| Crystal | Symmetry | Method | ΔHf [eV per atom] |
|---|---|---|---|
| BGd16O48Ti15 | P1 | r2SCAN+U | -3.52 |